Simulation summary

## tetragonal Ti-Rh-Co compound Ti4Rh3Co (#123), zirconium on the titanium site (13-fold site), 1 in 16
r²SCAN results
substitution energy: 0.4 eV

## Sc2IrPd3Si4 (C222), In substituting for Pd (4-fold site), 1 in 9
PET-OMat-S (machine-learned potential) results
substitution energy: 2.5 eV

## TiAl3-type Pd3In (#139), silicon on the palladium site (site 2 of 2), 1 in 24
r²SCAN results
remark: doubtful
substitution energy: 0.5 eV

## tetragonal ordered W0.8Mo0.2 (#87), lead on the molybdenum site, 1 in 5
TM results
remark: doubtful: it includes the strain energy of another functional's geometry
substitution energy: 3.1 eV